## ordered WS0.5Se1.5 in Imm2, neutral lithium interstitial defect (Li_i), 24-atom supercell
r2SCAN+rVV10 results
remark: doubtful: the cells may differ in a second way, such as a distortion that only some of them made, so their differences needn't come from the stated change
max. displacement of host atoms: 1.068 Å

## AgRb2PS4 in P-1, neutral sulfur vacancy (V_S) (site 2 of 4), 32-atom supercell
r²SCAN results
max. displacement of host atoms: 0.848 Å